1. IrBi₂O₆ [Pc, #7]: optB86b-vdW (remark: doubtful: it includes the strain energy of another functional's geometry) formation energy per atom -1.16 eV per atom
2. Ru$_2$CoNiGe$_4$(010) [Cm], 3.7 Å film: vdW-DF-cx workfunction 4.65 eV
3. Zr$_2$CuAg$_3$Si$_4$ [C222]: PBEsol (remark: doubtful: it relaxed to a cell whose proportions differ from the given one's by over 8%) formation energy per atom -0.31 eV per atom
4. CdZn5S6 [R3], neutral H interstitial, 24-atom cell: r2SCAN+rVV10 net spin magnetic moment per cell 1 μ_B, highest spin moment of any atom 0.170 μ_B
5. InGaZnO$_4$ [R3m], point defect Bi$_{In}$, 1 in 4: LDA (remark: doubtful: it includes the strain energy of another functional's geometry) energy of substitution 1.66 eV
6. Ti$_2$NbZn$_3$ [P4/mmm]: HSE06 electronic density of states near the Fermi level (within about 0.4 eV) 0.587 states/eV per atom
7. ZrTi$_6$Sb$_6$(10-11) [P6/mmm], 4.3 Å film: HSE06 (remark: doubtful: it includes the strain energy of another functional's geometry) surface energy 1.13 J/m^2
8. Sr2ZnS3 [Pnma], Bi substituting for Zn, 1 in 8: r2SCAN theoretical width of the largest electronic gap close to E$_F$ 1.706 eV, theoretical E$_{LUMO}$ − E$_{HOMO}$ 0.000 eV
9. Rh3NiAl4 [P4/mmm], neutral Al-on-Ni antisite, 32-atom cell: LDA electronic density of states near the Fermi level (within about 0.4 eV) 0.336 states/eV per atom
10. CdZn$_3$Se$_4$ [I-42m]: PET-OMat-S (machine-learned potential) elastic modulus C$_{44}$ 32.83 GPa, Poisson's ratio ν$_H$ in the Hill approximation 0.300, polycrystalline longitudinal elastic wave velocity v$_l$ 4.050 km s⁻¹, transverse elastic wave velocity in the polycrystal 2.166 km s⁻¹, Debye temperature Θ$_D$ from the average sound velocity 246.1 K
11. scheelite-type BaMoO$_4$, point defect Gd$_{Mo}$, 1 in 4: HSE06 theoretical E$_{LUMO}$ − E$_{HOMO}$ 2.227 eV, net spin magnetic moment per cell 4 μ_B, highest spin moment of any atom 6.772 μ_B
12. α-Ta, point defect Hf$_{Ta}$, 1 in 32: SOGGA11 electronic density of states near the Fermi level (within about 0.4 eV) 1.338 states/eV per atom